Within r²SCAN+rVV10, Br2CeCl4Li2 (space group C2/m, monoclinic) is found to have an E_f of -2.05 eV/atom.

Mg2PdPrZn2 (space group Amm2, orthorhombic) was studied in r2SCAN (remark: 4f moments left out), where its net spin moment equals 0.00 μB per atom.

Within r2SCAN, C3Lu2N6 (space group C2/m, monoclinic) is found to have a total (electronic + ionic) dielectric constant of 8.2.

CdClHS (space group Pmn21, orthorhombic) was studied in r2SCAN, where its net spin moment equals 0.00 μB per atom.